Computed values

Calculations on the Ge(Ga)-V(Ga) complex in beta-gallia (space group C2/m) (global-minimum configuration found for each charge state) with r2SCAN meta-GGA (remark: not checked against measurements) yield a relaxation volume ΔV_rel of the -2 charge state, Fermi energy at the valence band edge of 0.2 Å3, a relaxation volume in charge state -2 with the Fermi level at the conduction band minimum of -14.3 Å3, a dΔE_f/dε for (001) in-plane biaxial strain (positive in tension), q = -2, εF = 0 at the VBM of 96 meV/% and a dE_f/dε (uniaxial stress ∥ [100], tensile ε > 0, q = -2, EF = E_VBM) of -91 meV/%. With GGA-PBEsol, we obtain for the Cu(Ti)-V(Ti) complex in α-titanium (space group P63/mmc) (minimum-energy geometry along the jump path) (remark: a rival form or path lies close; this method missed its lab check) an Ω_rel of -12.8 Å3. Calculations on the F(O)-V(O) complex in monoclinic zirconium oxide (global-minimum configuration found for each charge state) with r2SCAN meta-GGA (remark: not checked against measurements) yield a relaxation volume ΔV_rel of the -1 charge state, Fermi energy at the valence band edge of 2.0 Å3, a relaxation volume in charge state -1 with the Fermi level at the conduction band minimum of 1.9 Å3, a dΔE_f/dε for (001) in-plane biaxial strain (positive in tension), q = -1, εF = 0 at the VBM of -97 meV/% and a dE_f/dε (uniaxial stress ∥ [100], tensile ε > 0, q = -1, EF = E_VBM) of -48 meV/%. Calculations on interstitial Si in CaSi (space group Cmcm) with r2SCAN meta-GGA (remark: another form may be the real one) yield a ΔV_rel, 192-site supercell of 30.2 Å3 and a shortest defect–Si distance of 2.18 Å.